Within r2SCAN with HSE06 band edges, Al at the Pb position in Li<sub>14</sub>O<sub>14</sub>Pb<sub>3</sub>Rb<sub>2</sub> (Immm) (2c site (0.5, 0.5, 0), most favorable growth conditions for this defect) is found to have a defect formation energy ΔH<sub>D</sub>,q (q = +2, E<sub>F</sub> = E<sub>V</sub>) of 1.16 eV, a defect formation energy ΔH<sub>D</sub>,q (q = 0, E<sub>F</sub> = E<sub>V</sub>) of 1.68 eV and a defect formation energy ΔH<sub>D</sub>,q (q = -1, E<sub>F</sub> = E<sub>V</sub>) of 3.26 eV. Y at the Cd position in As<sub>4</sub>CdIn<sub>4</sub>Se (R3m) (growth conditions giving the lowest defect formation energy) was studied in r2SCAN+rVV10 with HSE06 band edges, where its defect formation energy ΔH<sub>D</sub>,q (q = +1, E<sub>F</sub> = E<sub>V</sub>) equals 0.67 eV and its defect formation energy ΔH<sub>D</sub>,q (q = 0, E<sub>F</sub> = E<sub>V</sub>) equals 1.09 eV. Within HSE, a defect pair of N at the S position and a vacant S site in molybdenite (molybdenum disulphide) (P6<sub>3</sub>/mmc) is found to have a defect magnetic moment μ in the q = +1 state of 0 μ_B, a defect magnetic moment μ in the q = 0 state of 1 μ_B and a defect magnetic moment μ in the q = -1 state of 2 μ_B. Within r2SCAN with HSE06 band edges, a Hf-on-Ba antisite defect in Ba<sub>2</sub>HfO<sub>4</sub> (I4/mmm) (growth conditions giving the lowest defect formation energy) is found to have an energy of defect formation with the Fermi level at the gap centre of 0.47 eV.